Simulation summary

LAK on r²SCAN geometries gives an In atom (bonded to 4 O and 1 H; to 6 O without the defect; 1.93 Å from the defect) at interstitial H (charge -1; as H on metal; nearest metals In at 1.8 Å, In at 1.9 Å, In at 2.9 Å, In at 3.0 Å and Ga at 3.7 Å) in indium gallium oxide (amorphous, 2 In per 1 Ga) (remark: such values missed their lab check, which had only other elements; a learned potential made the glass; usually not the lowest form at this charge) a C_Q (e²qQ/h) of ¹¹⁵In of -188 MHz.
r²SCAN predicts that an In atom (neighbours O at 2.07, 2.10, 2.12, 2.14 and 2.19 Å; nearest metal In at 3.14 Å; 2.56 Å from the defect) at interstitial H (charge +1; as a hydroxyl; nearest metals Zn at 2.5 Å, In at 2.6 Å, In at 2.6 Å, In at 3.0 Å and Zn at 3.2 Å) in indium zinc oxide (amorphous, 5 In per 1 Zn) (remark: such values missed their lab check, which had only other elements; a learned potential made the glass) has a C_Q (e²qQ/h) of ¹¹⁵In of -219 MHz and a quadrupole asymmetry parameter η of 0.32.